CdTe, Cr(Cd), overall spin moment 3 μB when the defect charge is +1, 4 μB when it is 0 / r²SCAN + one-dimensional multiphonon theory with HSE06 coupling (remark: from an extrapolated curve; near or past the s-wave limit, so it only shows fast capture; such values missed their lab check badly, and real capture can be far faster) / σp(T = 300 K) for direct multiphonon capture of a hole at a defect of charge 0: 1.1e-13 cm²
argutite (GeO2), Si(Ge)–As(Ge), charge 0, spin 1/2, about C2v symmetry, nucleus: O with 1 Si at 1.78 Å, 1 Ge at 1.93 Å and 1 As at 1.95 Å, 1.95 Å from the atom with the most spin, mean of 2 alike / DD-PBE0 on HSE06 geometries (remark: this charge is never the stable one) / ¹⁷O isotropic hyperfine coupling constant: -88.4 MHz / ¹⁷O dipolar hyperfine coupling T (A∥ = a_iso + 2T): -17.3 MHz / nuclear quadrupole coupling constant of ¹⁷O: 7.83 MHz / net unpaired spin inside the atomic Voronoi polyhedron: 0.102 electrons
O at an interstitial site in amorphous In-Ga-Zn oxide (In:Ga:Zn = 1:1:2 at. ratio), at a site where it rests at charge 0 as a peroxide ion, with O bonded to Ga at 1.89 Å, Ga at 1.97 Å, and O bonded to Zn at 2.10 Å, In at 2.14 Å, Fermi level at the conduction band minimum, against ½O2 / HSE06 (relaxed in HSE06) (remark: a learned potential made the glass; not checked against measurements, and a related check on crystals missed; one site in one model; a lower form of another sort isn't counted) / E_form, charge state -1: 0.28 eV
one Re atom on free-standing monolayer 1H-MoS2 with Re in place of one Mo, transition-state structure for through-plane migration across the sheet / r²SCAN+rVV10 / atom-to-midplane distance of the sheet: 0.25 Å / Bader charge on the Re atom: 0.81 e / m_Hirshfeld(Re): 0.00 Bohr magnetons / total magnetic moment: 0.0 Bohr magnetons / nearest-neighbor Re–S distance: 2.31 Å / nearest-neighbor Re–Mo distance: 2.33 Å
RhSi (space group Pnma), free-standing wire, 0.84 nm across and running along [001],, wire stoichiometry Rh13Si13, 26 atoms in the 1D unit cell, temperature 300 K, axial current flow / PBEsol + non-self-consistent spin-orbit coupling on rescaled r²SCAN geometries (remark: not checked against measurements; partly reconstructed from the ideal cut) / ballistic conductance Gb: 3.65 G₀ / ballistic electrical conductance divided by cross-section area: 0.512 ×10¹⁵ S/m² / (G_bal/A)/(G_bal/A)_bulk: 2.17 / conductivity ratio σ/σ_bulk assuming equal, constant relaxation times: 1.61
corundum (Al2O3), Hf(Al)–Ge(Al), charge -2, atom: Ge with 3 O at 2.04 Å and 1 Al at 2.46 Å, part of the defect / PBEsol ΔSCF on r²SCAN geometries (remark: such values missed their lab check) / Ge 2p core-level shift with respect to Ge_Al in the +1 charge state: -4.74 eV
β-Si3N4, Si(N)–Ge(Si), charge +2, spin 1/2, on the N site with 3 Si at a mean 1.74 Å, about Cs symmetry, nucleus: N with 3 Si at 1.72 to 1.79 Å, 2.5 Å from the atom with the most spin, mean of 2 alike / DFT-HSE06 / isotropic ¹⁴N hfcc: 10.1 MHz / nitrogen-14 anisotropic hyperfine parameter (A∥ − a)/2: 1.84 MHz / CQ(¹⁴N): -1.28 MHz / EFG asymmetry (Vxx − Vyy)/Vzz: 0.54 / net unpaired spin inside the atomic Voronoi polyhedron: 0.038 electrons / s contribution to the site's PAW-sphere spin magnetisation: 0.004 electrons
initially bare Cu(110), then modified (added Br: 11.2 per nm²), recoil ejection of Br from the surface, kick along the outward normal to the Br atom, which has 2 Br-Cu bonds to the surface and is outermost, 0.72 nm² cell at 0 K, one trajectory after a recoil of 4.446 eV / r²SCAN molecular dynamics / instantaneous Ek of Br in the surface-normal direction at 16.46 fs: 3.91 eV / instantaneous Ek of Br in the surface-normal direction at 35.04 fs: 2.90 eV / instantaneous Ek of Br in the surface-normal direction at 56.96 fs: 1.96 eV / instantaneous Ek of Br in the surface-normal direction at 78.82 fs: 1.34 eV / instantaneous Ek of Br in the surface-normal direction at 110.67 fs: 0.84 eV / instantaneous Ek of Br in the surface-normal direction at 152.52 fs: 0.54 eV
SiHI2 adsorbed on Si-terminated Mo3Si(110) precovered with 8.9 Si per nm², 1.35 nm² cell / rev-vdW-DF2 (remark: this method missed its lab check on clean surfaces; an adsorbed state may be short-lived) / formation energy taking HI(g), SiH4(g) and H2(g) as reference states: -2.53 eV / change in adsorption energy relative to the clean surface (positive = weaker binding): 0.80 eV
wurtzite BeO, interstitial fluorine diffusion, path: the lowest for long-range travel, charge +1 / DFT-HSE06 (remark: not checked against measurements) / migration barrier: 2.71 eV
pristine TiC(100), ordered monolayer of the thiol C12H26S (R-SH → RS* + ½ H2, R = dodecyl), coverage 3.57 molecules nm⁻², 1 per surface cell / rev-vdW-DF2 / total number of gauche linkages in the tails: 0 per cell / mean number of surface anchoring bonds: 3 per molecule / d(S_mol–C_surf): 1.81 Å / average S–Ti bond length (molecule–surface): 2.53 Å
Si(100)-(2×1) with the dangling bond of every dimer atom saturated by one Cl, O atom (in C4H11O3P; bonded to P, and to Si of the surface) of reacted BuPO3H2 (bonded to the surface, from which Cl came loose), adsorption density 0.42 nm⁻² / PBEsol ΔSCF on r²SCAN+rVV10 geometries (remark: not checked against measurements; other products may be lower) / core-level O 1s binding-energy shift (relative to O bonded to P in gaseous BuPO3H2): 1.63 eV
amorphous In-Ga-Zn-O (In:Ga:Zn = 3:2:1), O atom (neighbours Ga at 1.80 Å (which has 5 O), Zn at 2.03 Å (5 O), In at 2.11 Å (6 O)), pristine, quenched model 2, 1 eV broadening, energies calibrated against the measured ZnO peak / r²SCAN with a full core hole (remark: not checked against measurements; a learned potential made the glass) / O K-edge absorption cross section at the 1st of 3 peaks: 1.28 Mb / X-ray absorption cross-section σ at the 2nd of 3 O K-edge peaks: 0.57 Mb / photoabsorption cross-section σ at the 3rd of 3 O K-edge peaks: 0.64 Mb
Ni(iPr-dad)2 adsorbed on Al/Ni-terminated NiAl(110) precovered with 4.9 C2H5 per nm², 1.64 nm² cell, iPr-dad: 1,4-diisopropyl-1,4-diazabutadiene / r²SCAN+rVV10//rev-vdW-DF2 (remark: the same calculation in rev-vdW-DF2 missed its lab check on clean surfaces) / E_ads (negative if bound): -0.78 eV / change in adsorption energy relative to the clean surface (positive = weaker binding): 0.44 eV
fluorinated m-HfO2(001) with 7.6 bridging F/nm², C atom (bonded to H and 2 C) of intact adsorbed hexafluoroacetylacetone (enol), adsorption density 0.95 nm⁻² / PBEsol ΔSCF on r²SCAN+rVV10 geometries (remark: its lab check passed, but had no case like this; one of several forms of this termination; the surface is metastable, as it has a lower form; at best metastable, as a reacted form is lower) / C 1s binding energy (referenced to the vacuum level of the adsorbate-free surface, calibrated to one measured line): 290.07 eV
amorphous Ga-Zn oxide (Ga:Zn = 1:1), O atom (neighbours Ga at 1.85 Å (which has 4 O), Ga at 1.86 Å (5 O), Zn at 2.00 Å (4 O); 1.65 Å from the defect) at an O vacancy (charge +2; the missing O was bonded to 2 Ga and 1 Zn; nearest metals Zn at 1.8 Å, Ga at 2.0 Å, Ga at 2.4 Å, Ga at 3.0 Å and Zn at 3.2 Å) / LAK ΔSCF on r²SCAN geometries (remark: not checked against measurements; a learned potential made the glass; without the cell's charged background, about 0.2 eV higher per unit of positive charge) / O 1s BE shift vs. mean O BE of the defect-free film: 0.33 eV